According to DFT (PBEsol), HfSiC2 (space group R3m, no. 160) (remark: doubtful: the cell is unstable against strain in DFT) has an elastic constant C11 of 295.2 GPa, an elastic constant C12 of 99.20 GPa, an elastic constant C13 of 101.4 GPa, an elastic constant C33 of 376.6 GPa and an elastic constant C44 of -12.51 GPa.